formula	case	theory	remark	result
polar orthorhombic (Pca21) Hf0.5Zr0.5O2 with Te on 3.12% of the cation sites	stress-free, one quasi-random Zr16Hf15TeO64 cell, uniform polarization reversal with the polar and spacer layers swapping roles	r2SCAN+rVV10	-	mean distance moved by the anions relative to the cations 0.567 Å; effective charge per anion over the polarisation reversal path -1.92 e
chlorinated m-HfO2(-111), Cl areal density 9.2 × 10¹⁴ cm⁻²	reaction Hf(en)* + 4 Cl* → Hf vacancy + HfCl4(en)(g) (en = ethylenediamine) at a top Hf atom (originally bonded to 4 O and 3 Cl), 1.31 nm² cell	RPBE//r2SCAN+rVV10	not checked against measurements; includes the strain of a crowded layer; may include a rearrangement of the surface	energy to desorb the etch product -0.59 eV
Mg-doped wurtzite ZnO with Mg on 66.7% of cation sites	(0001) film at -1% biaxial strain, one quasi-random Mg32Zn16O48 cell, single domain	r2SCAN+rVV10	this method missed its lab check	substrate-clamped piezoelectric constant d33,f in the out-of-plane direction 7.61 pm/V
wurtzite AlN alloyed with Zn and Zr at 8.33% and 8.33% of the cation sites, respectively	stress-free, one quasi-random Al40Zn4Zr4N48 cell, single domain	HSE06 hybrid DFT	not checked against measurements	e33 1.77 C/m2; e31 -0.65 C/m2; e15 -0.32 C/m2; effective piezoelectric stress coefficient e31,f of a clamped film -1.30 C/m2
Ru(0001) surface with a 1/4 ML p(2×2) oxygen adlayer in hcp hollow sites	C atom (in C6H18N3Si; bonded to 3 H and N; one of 6 alike) of reacted SiH(NMe2)3 (split into C6H18N3Si (on O) and H (on Ru)), coverage 0.99 per nm²	RPBE ΔSCF on r2SCAN+rVV10 geometries	not checked against measurements; other products may be lower; the hole is probably overscreened in this small cell	ΔBE(C 1s) vs. C bonded to 3 H and N in SiH(NMe2)3(g) (adsorbate-free surface work function added) 0.21 eV
Si2N2O (amorphous)	one triplet O2 molecule, at one cell's lowest site, centred 2.31 Å from the nearest atom of the undisturbed glass, closest contact O to O 2.48 Å	rev-vdW-DF2 on r2SCAN+rVV10 geometries	not checked against measurements; a learned potential made the glass; the search can miss sites where the gas takes an electron or reacts	E_sol (vs. free gas, < 0 if bound) 0.65 eV
NH2O⁻ attack on cluster-modeled low-k organosilicate (Si(CH3)3-OSiH3) in water with Si-O bond rupture	3 further explicit waters, etchant at 1 mol/L, associative path	PBE0-D3(BJ)/SMD//B3LYP-D4	this method missed its lab check	complexation free energy at 25 °C (reactant complex minus separated reactants) 32.2 kJ mol⁻¹; Gibbs energy of activation Δ‡G for TS1 measured from the isolated reactants (formation of the Si-O bond, 25 °C) 53.3 kJ mol⁻¹; ΔG(INT) vs. separated reactants (adduct, 25 °C) 49.7 kJ mol⁻¹; Gibbs free energy of TS2 (Si–O bond cleavage) relative to the separated reactants at 25 °C 65.1 kJ mol⁻¹; free energy of the product complex with respect to the isolated reactants at 25 °C 12.0 kJ mol⁻¹
isolated Ag⁰–Ba⁰ atom pair	lowest electronic state found, spin-unrestricted	scalar-relativistic ωB97M-V	unlike r2SCAN's	excess of α over β electrons at an interatomic distance of 0.6 Å 5; excess of α over β electrons at an interatomic distance of 0.7 Å 5